First-principles data

Calculations on Al$_{3}$V(OH)$_{12}$ in #1 (element: H) with r²SCAN+rVV10 yield an electric field gradient V$_{zz}$ at the H site of 3.98 10²¹ V/m², a η$_{Q}$(H) of 0.08, a ²H quadrupole coupling constant of 0.275 MHz and a ν_+(²H NQR) of 0.212 MHz.